With rMS-RPBEl, we obtain for delafossite silver indium oxide (space group R-3m, No. 166) (-2.4% uniaxial strain along [1-100]) an energy relative to the unstrained cell of 3.661 meV/atom and a uniaxial stress, positive in tension of -3.115 GPa.